Computed values

We ran r²SCAN on a BaF6V(11-20) slab (space group R-3m) (slab thickness = 7.4 Å) and found that its E_vac − E_VBM is 6.46 eV.
We ran MS0 on the (100) surface of Ca2MgAsSb (space group Cmc21) (4.4 Å film) and found that its E_vac − E_VBM is 3.55 eV.
Measurements on Bi2O2Se (I4/mmm) find an ionisation energy of 5.1 eV (n-type, valence band level). When the (100) surface of Bi2O2Se (space group C2/c) (4.1 Å film) is calculated with BEEF-vdW, the E_vac − E_VBM is 4.83 eV.
When an As2AuCs5(11-20) slab (space group R-3m) (slab thickness = 15.3 Å) is calculated with HSE12, the E_vac − E_VBM is 2.09 eV.
We ran vdW-DF on the (010) surface of NbVO5 (space group P21/m) (3.7 Å film) and found that its E_vac − E_VBM is 6.90 eV.
We ran HSE06+D3 on an atomically thin sheet of B2O9S2 (space group C2) (3 monolayers) and found that its E_vac − E_VBM is 10.92 eV.
We ran r²SCAN on a B2Ba2NiO6(010) slab (space group C2/m) (slab thickness = 7.9 Å) and found that its E_vac − E_VBM is 5.12 eV.
We ran MS1 on a BeHgTe3Zn(010) slab (space group Imm2) (slab thickness = 6.4 Å) and found that its E_vac − E_VBM is 4.96 eV.
We ran HISS+SOC on a CdN2Si(110) slab (space group I-42d) (slab thickness = 10.1 Å) and found that its E_vac − E_VBM is 6.62 eV.
When the (110) surface of SnPo (space group F-43m) (5.1 Å film) is calculated with r²SCAN, the E_vac − E_VBM is 4.83 eV.
We ran HSE on a neutral missing Ca atom in a sheet of CaPS3 (supercell of 40 atoms) (remark: doubtful) and found that its E_vac − E_VBM is 7.31 eV.
We ran DFT-LDA on an atomically thin sheet of ISi2Te2 (space group P-1) (1-layer-thick film) and found that its E_vac − E_VBM is 5.10 eV.
We ran BEEF-vdW on a CdSeTe4Zn4(100) slab (space group Imm2) (slab thickness = 4.3 Å) and found that its E_vac − E_VBM is 5.69 eV.
We ran HSE12 on a neutral missing S atom (site 3 of 3) in a sheet of MoS3SeW (supercell of 36 atoms) (remark: doubtful) and found that its E_vac − E_VBM is 6.36 eV.
We ran DFT-LDA on a neutral Sn antisite on the Ti site (next to 4 S and 2 Se) in a sheet of S3SeSnTi (supercell of 36 atoms) (remark: doubtful) and found that its E_vac − E_VBM is 6.20 eV.
When a CoLaN3(010) slab (space group C2/m) (slab thickness = 6.0 Å) is calculated with HSE, the E_vac − E_VBM is 3.02 eV.
We ran PBEsol+D3 on an Ag2S3(100) slab (space group Fdd2) (slab thickness = 12.0 Å) and found that its E_vac − E_VBM is 5.32 eV.
We ran HSEsol on an AgBaBiSr(110) slab (space group F-43m) (slab thickness = 11.5 Å) and found that its E_vac − E_VBM is 3.05 eV.
We ran HISS+SOC on a BrHK2O(100) slab (space group P21/m) (slab thickness = 6.3 Å) and found that its E_vac − E_VBM is 6.10 eV.
When Bi at the Se position (site 2 of 4) in a sheet of Mo2Se4Te2W (site fraction 1/12) is calculated with optB86b-vdW (remark: doubtful), the E_vac − E_VBM is 5.40 eV.
When a N2OZr2(100) slab (space group I4/mmm) (slab thickness = 10.0 Å) is calculated with r²SCAN, the E_vac − E_VBM is 4.80 eV.
When a CdHg3Te4(11-20) slab (space group R3m) (slab thickness = 9.2 Å) is calculated with r²SCAN (remark: doubtful: the cells may differ in a second way, such as a distortion that only some of them made, so their differences needn't come from the stated change), the E_vac − E_VBM is 5.23 eV.
When an atomically thin sheet of SSb6Te8 is calculated with HSEsol (remark: doubtful), the E_vac − E_VBM is 5.57 eV.
We ran r²SCAN on an alpha-gallia(0001) slab (slab thickness = 9.0 Å) and found that its E_vac − E_VBM is 7.03 eV.
When a film, in (010) orientation, of HgMgS2 (~9 Å thick, indexed on the ordered crystal's axes, outermost Hg replaced by Pb) is calculated with DFT-LDA, the E_vac − E_VBM is 6.42 eV.
We ran r²SCAN+rVV10 on a neutral missing Se atom (next to 2 Sb and 1 Sc) in a sheet of SbScSe2Te (supercell of 30 atoms) (remark: doubtful) and found that its E_vac − E_VBM is 4.50 eV.
We ran EV93 on a Cl2FRb(110) slab (space group P4/mmm) (slab thickness = 8.4 Å) and found that its E_vac − E_VBM is 5.91 eV.
When an atomically thin sheet of Cr2MnO8 (space group P-3) (2 monolayers) is calculated with HISS, the E_vac − E_VBM is 10.49 eV.
We ran HSE on a CdCl6InTi(11-20) slab (space group P312) (slab thickness = 9.9 Å) and found that its E_vac − E_VBM is 6.61 eV.
We ran vdW-DF-C09 on the (110) surface of PbZrF6 (space group Cmme) (6.2 Å film) and found that its E_vac − E_VBM is 8.11 eV.
When the (11-20) surface of GaAl3P3As (space group P3m1) (7.8 Å film) is calculated with TM, the E_vac − E_VBM is 5.73 eV.
We ran SCAN+rVV10 on an Ag2HgS3SeSi(010) slab (space group Cm) (slab thickness = 3.9 Å) and found that its E_vac − E_VBM is 5.78 eV.